Computed values

According to HSE06+D3, monoclinic hafnium triselenide [P2_1/m, monoclinic] has a shortest Se–neighbor distance in the first coordination shell of 2.343 Å and a maximum distance from Se to its first-shell neighbors of 2.856 Å.